Simulation summary

With r2SCAN+rVV10, we obtain for β-Si3N4(10-10) after exchange of 4.5 N/nm² for F at a F:N ratio of 3:1, starting from the bare surface (in-plane supercell area: 1.32 nm2) (remark: a rebuilt layer, which a real surface needn't reach) a mean net atomic charge (Bader) before modification, surface Si that gains 2 added F neighbors of 3.11 e, a Q_Bader (mean, after modification) of surface Si bonded to 2 added F of 3.30 e, a mean interatomic distance, prior to modification, along the Si–N back bonds that stay intact, for surface Si binding 2 added F of 1.657 angstrom and a mean bond distance from surface Si carrying 2 added F to its back-bonded N neighbors, intact bonds, after modification of 1.727 angstrom.
With r2SCAN+rVV10, we obtain for an initially adsorbate-free β-Ga2O3(010) surface in a rearranged configuration, at an adsorbed HBr loading of 10.2/nm² (in-plane supercell area: 1.37 nm2) (remark: a rebuilt layer, which a real surface needn't reach) a mean net atomic charge (Bader) before modification, surface Ga that gains 1 added Br neighbors of 1.95 e, a Q_Bader (mean, after modification) of surface Ga bonded to 1 added Br of 1.90 e, a mean interatomic distance, prior to modification, along the Ga–O back bonds that stay intact, for surface Ga binding 1 added Br of 1.961 angstrom and a mean bond distance from surface Ga carrying 1 added Br to its back-bonded O neighbors, intact bonds, after modification of 1.962 angstrom.
With r2SCAN+rVV10, we obtain for rearranged OH-terminated amorphous Al2O3 after adsorption of 7.2 HF/nm² (in-plane supercell area: 1.11 nm2) (remark: a rebuilt layer, which a real surface needn't reach; one patch of a glass that a learned potential made) a mean net atomic charge (Bader) before modification, surface Al that gains 1 added F neighbors of 2.58 e, a Q_Bader (mean, after modification) of surface Al bonded to 1 added F of 2.60 e, a mean interatomic distance, prior to modification, along the Al–O back bonds that stay intact, for surface Al binding 1 added F of 1.816 angstrom and a mean bond distance from surface Al carrying 1 added F to its back-bonded O neighbors, intact bonds, after modification of 1.809 angstrom.
With r2SCAN+rVV10, we obtain for I-covered Ag(111) at a coverage of 4.6 I atoms/nm², starting from the clean surface (in-plane supercell area: 0.86 nm2) a mean net atomic charge (Bader) before modification, surface Ag that gains 1 added I neighbors of -0.02 e, a Q_Bader (mean, after modification) of surface Ag bonded to 1 added I of 0.09 e, a dbb(Ag–Ag), mean over intact back bonds, before modification, surface Ag bonded to 1 added I of 2.881 angstrom and a mean d(Ag–Ag) of intact back bonds, post-modification, surface Ag with 1 added I of 2.876 angstrom.
Calculations on initially bare InP(110), after adsorbing 20.4 F per nm² (1.47 nm² cell) with r2SCAN+rVV10 (remark: a rebuilt layer, which a real surface needn't reach) yield a mean net atomic charge (Bader) before modification, surface P that gains 4 added F neighbors of -0.82 e, a Q_Bader (mean, after modification) of surface P bonded to 4 added F of 2.62 e, a mean interatomic distance, prior to modification, along the P–In back bonds that stay intact, for surface P binding 4 added F of 2.509 angstrom and a mean bond distance from surface P carrying 4 added F to its back-bonded In neighbors, intact bonds, after modification of 2.648 angstrom.
Calculations on rearranged OH-terminated amorphous InGaZnO4 after adsorption of 1.7 HCl/nm² (in-plane supercell area: 1.16 nm2) with r2SCAN+rVV10 (remark: a rebuilt layer, which a real surface needn't reach; one patch of a glass that a learned potential made) yield a mean net atomic charge (Bader) before modification, surface Ga that gains 1 added Cl neighbors of 1.94 e, a Q_Bader (mean, after modification) of surface Ga bonded to 1 added Cl of 1.91 e, a mean interatomic distance, prior to modification, along the Ga–O back bonds that stay intact, for surface Ga binding 1 added Cl of 1.842 angstrom and a mean bond distance from surface Ga carrying 1 added Cl to its back-bonded O neighbors, intact bonds, after modification of 1.858 angstrom.
With r2SCAN+rVV10, we obtain for the TiN(100) surface carrying 8.4 adsorbed oxygen atoms per nm², with no adsorbates beforehand (in-plane supercell area: 0.71 nm2) (remark: a rebuilt layer, which a real surface needn't reach; the slab may be too thin) an average Bader charge before modification on lifted surface Ti bonded to 4 added O of 1.84 e, a final mean Bader charge on lifted surface Ti with 4 bonds to added O of 2.25 e, a mean bond length before surface treatment for the retained back bonds to nitrogen of a lifted surface titanium atom binding 4 added O of 2.115 angstrom and an avg. Ti–N backbond length, post-modification (intact bonds only, raised surface Ti with 4 added O attached) of 1.908 angstrom.
Calculations on N-covered Cu(111) at a coverage of 9.1 N atoms/nm², starting from the clean surface (in-plane supercell area: 0.66 nm2) with r2SCAN+rVV10 (remark: a rebuilt layer, which a real surface needn't reach) yield a mean net atomic charge (Bader) before modification, surface Cu that gains 2 added N neighbors of -0.03 e, a Q_Bader (mean, after modification) of surface Cu bonded to 2 added N of 0.50 e, a dbb(Cu–Cu), mean over intact back bonds, before modification, surface Cu bonded to 2 added N of 2.513 angstrom and a mean d(Cu–Cu) of intact back bonds, post-modification, surface Cu with 2 added N of 2.616 angstrom.
Calculations on H/Si0.5Ge0.5(100)-(2×1) (one H per dimer atom) + 3.3 O(ads) per nm² (in-plane supercell area: 1.23 nm2) with r2SCAN+rVV10 (remark: a rebuilt layer, which a real surface needn't reach; one random arrangement of the alloy) yield a mean net atomic charge (Bader) before modification, surface Si that gains 1 added O neighbors of 0.16 e, a Q_Bader (mean, after modification) of surface Si bonded to 1 added O of 1.06 e, a mean bond length before surface modification of the Si–Ge and Si–Si backbonds that stay unbroken (surface Si that binds 1 of the added O atoms) of 2.383 angstrom and a modified-surface average length of uncleaved back bonds to germanium and silicon, for surface silicon bound to 1 of the introduced oxygen atoms of 2.365 angstrom.
With r2SCAN+rVV10, we obtain for fluorinated monoclinic-phase HfO2(001), 7.6 bridging F per nm², after adsorbing 1.9 HF per nm² (in-plane supercell area: 1.05 nm2) (remark: the starting surface has a lower form) a mean net atomic charge (Bader) before modification, surface Hf that gains 1 added F neighbors of 2.72 e, a Q_Bader (mean, after modification) of surface Hf bonded to 1 added F of 2.82 e, a bond distance before modification, averaged over the intact back bonds to the F and O neighbors of surface Hf that goes on to bind 1 added F of 2.071 angstrom and a mean bond distance ⟨r⟩ after surface treatment for the surviving backbonds to F and O of a surface Hf atom with 1 newly attached F of 2.151 angstrom.
Calculations on Cl-covered Ge(100) at 12.5 Cl atoms/nm², starting from the clean p(2×2) buckled-dimer surface (in-plane supercell area: 1.28 nm2) with r2SCAN+rVV10 (remark: a rebuilt layer, which a real surface needn't reach) yield an average Bader charge before modification on lifted surface Ge bonded to 2 added Cl of 0.07 e, a final mean Bader charge on lifted surface Ge with 2 bonds to added Cl of 1.04 e, an initial (pre-modification) average length of the surviving Ge–Ge back bonds of a lifted surface Ge that gains 2 Cl from the added atoms of 2.531 angstrom and a ⟨d_Ge–Ge⟩ of intact back bonds on the modified surface (lifted surface Ge bearing 2 added Cl) of 2.503 angstrom.
Calculations on initially bare RuAl(110), after adsorbing 12.0 F per nm² (1.00 nm² cell) with r2SCAN+rVV10 (remark: a rebuilt layer, which a real surface needn't reach; r2SCAN+rVV10's magnetism here may be an artefact) yield a mean net atomic charge (Bader) before modification, surface Ru that gains 1 added F neighbors of -1.83 e, a Q_Bader (mean, after modification) of surface Ru bonded to 1 added F of 0.15 e, a mean interatomic distance, prior to modification, along the Ru–Al back bonds that stay intact, for surface Ru binding 1 added F of 2.577 angstrom and a mean bond distance from surface Ru carrying 1 added F to its back-bonded Al neighbors, intact bonds, after modification of 2.895 angstrom.
With r2SCAN+rVV10, we obtain for H-passivated Si(111) (one H per top Si atom) in which 2.6 H/nm² have been swapped for Cl (in-plane supercell area: 1.15 nm2) a mean net atomic charge (Bader) before modification, surface Si that gains 1 added Cl neighbors of 0.67 e, a Q_Bader (mean, after modification) of surface Si bonded to 1 added Cl of 0.58 e, a dbb(Si–Si), mean over intact back bonds, before modification, surface Si bonded to 1 added Cl of 2.346 angstrom and a mean d(Si–Si) of intact back bonds, post-modification, surface Si with 1 added Cl of 2.346 angstrom.
With r2SCAN+rVV10, we obtain for AlN(10-10), with one OH on each top Al and one H on each top N, after replacing 2.2 OH per nm² by Cl (in-plane supercell area: 0.93 nm2) (remark: the starting surface has a lower form) a mean net atomic charge (Bader) before modification, surface Al that gains 1 added Cl neighbors of 2.52 e, a Q_Bader (mean, after modification) of surface Al bonded to 1 added Cl of 2.50 e, a mean interatomic distance, prior to modification, along the Al–N back bonds that stay intact, for surface Al binding 1 added Cl of 1.893 angstrom and a mean bond distance from surface Al carrying 1 added Cl to its back-bonded N neighbors, intact bonds, after modification of 1.887 angstrom.
With r2SCAN+rVV10, we obtain for the (10-10) surface of wurtzite ZnO with 1.5 HCl per nm² adsorbed on the bare surface (in-plane supercell area: 1.34 nm2) a mean net atomic charge (Bader) before modification, surface O that gains 1 added H neighbors of -1.24 e, a Q_Bader (mean, after modification) of surface O bonded to 1 added H of -1.27 e, a mean interatomic distance, prior to modification, along the O–Zn back bonds that stay intact, for surface O binding 1 added H of 1.885 angstrom and a mean bond distance from surface O carrying 1 added H to its back-bonded Zn neighbors, intact bonds, after modification of 2.009 angstrom.
Calculations on hydroxylated rutile SnO2(110), with 4.7 terminal OH and 4.7 bridging OH per nm², after adsorbing 6.2 HCl per nm² (in-plane supercell area: 1.29 nm2) with r2SCAN+rVV10 (remark: sensitive to the slab's thickness) yield an average Bader charge before modification on lifted surface O bonded to 2 added H of -1.24 e and a final mean Bader charge on lifted surface O with 2 bonds to added H of -1.19 e.